Within r²SCAN, Hf$_2$Nb$_2$Zn(1 1 0) in I4/mmm (film thickness 9.4 Å) is found to have a specific surface energy of 2.00 J/m^2.

Si$_7$C in I$\bar{4}$2m was studied in DFT-LDA, where its calculated largest spacing between adjacent energy levels near the Fermi level equals 0.295 eV and its calculated energy of the lowest unoccupied state relative to the highest occupied state equals 0.295 eV.

Within GGA-PBEsol, CoCrP$_2$(0 1 0) in P2$_1$/m (film thickness 7.7 Å) is found to have a specific surface energy of 2.28 J/m^2.

TiVS$_3$ in P2$_1$/m was studied in HISS (remark: doubtful: the cells may be in different spin or electronic states, so their differences needn't come from the stated change), where its N(E) within ~0.4 eV of E$_F$ equals 0.386 states/eV per atom.